Task: estimate the r2SCAN result for the yttrium fluoride(100) surface (space group No. 221) (remark: may be polar).
Answer: surface energy per unit area 1.88 J m-2

Q: What does r2SCAN give for the (310) surface of Cd2Zn (space group Fm-3m)?
A: The surface energy per unit area is 0.45 J m-2.

Q: What does r2SCAN give for the Nb5SiB2(112) surface (space group No. 140)?
A: The surface energy per unit area is 3.05 J m-2.

Q: What does r2SCAN give for the (001) surface of Mg7Al22O40 (space group Cm)?
A: The surface energy per unit area is 2.19 J m-2.

Q: What does r2SCAN+U give for the CeNi(BO3)2(10-17) surface (space group No. 148)?
A: The surface energy per unit area is 1.00 J m-2.

Q: What does r2SCAN+rVV10 give for the Sc4NCl5(100) surface (space group No. 12)?
A: The surface energy per unit area is 0.25 J m-2.

Task: estimate the r2SCAN result for the MnCuSb2(01-12) surface (space group No. 164).
Answer: surface energy per unit area 0.65 J m-2

Task: estimate the r2SCAN result for the MnFe4(101) surface (space group No. 69).
Answer: surface energy per unit area 2.12 J m-2

Q: What does r2SCAN give for the Fe5Ge(0001) surface (space group No. 164)?
A: The surface energy per unit area is 1.95 J m-2.

Task: estimate the r2SCAN result for the (110) surface of ScFe4Si2 (space group Pnnm).
Answer: surface energy per unit area 2.12 J m-2

Q: What does r2SCAN give for the (210) surface of Y5Ir4Ge10 (space group P4/mbm)?
A: The surface energy per unit area is 1.42 J m-2.

Task: estimate the r2SCAN+rVV10 result for the AgInGeS4(100) surface (space group No. 82).
Answer: surface energy per unit area 0.93 J m-2

Task: estimate the r2SCAN result for the (010) surface of CuMnGaS3 (space group Cm).
Answer: surface energy per unit area 0.53 J m-2

Task: estimate the r2SCAN+rVV10 result for the (20-23) surface of Sc4SbS3 (space group P63/mmc).
Answer: surface energy per unit area 1.14 J m-2

Task: estimate the r2SCAN result for the Er2Pd3Ga5(010) surface (space group No. 36).
Answer: surface energy per unit area 1.22 J m-2

Q: What does r2SCAN give for the Mo7Tc(100) surface (space group No. 123)?
A: The surface energy per unit area is 2.97 J m-2.